Ca₂MgTaO₆ (P2₁/c, monoclinic) was studied in r2SCAN meta-GGA, where its elastic modulus c44 equals 72.6 GPa, its elastic modulus c55 equals 59.7 GPa, its elastic modulus c66 equals 58.5 GPa, its elastic modulus c15 equals -4.0 GPa, its elastic modulus c25 equals -2.7 GPa and its elastic modulus c35 equals 12.0 GPa.

Within r2SCAN meta-GGA, Mg2Au2Sn (P4/mbm) is found to have an elastic modulus c11 of 106 GPa, an elastic modulus c12 of 78.3 GPa, an elastic modulus c13 of 67.3 GPa, an elastic modulus c33 of 94.0 GPa, an elastic modulus c44 of 38.0 GPa and an elastic modulus c66 of 24.9 GPa.